{"formula": "bare Si(100) slab with p(2×2) dimer buckling", "case": "surface Si atom (bonded to 3 Si, and to C of the adsorbate; 0.4 Å below the adsorbate-free surface's top heavy atom) beside intact adsorbed Co(CO)3(NO), adsorbed at an areal density of 0.85/nm²", "xc": "r2SCAN+rVV10", "shortest Si–Si bond length [angstrom]": 2.33, "Si-Si bond length (max) [angstrom]": 2.38, "length of the Si-C bond to the adsorbed species [angstrom]": 1.99}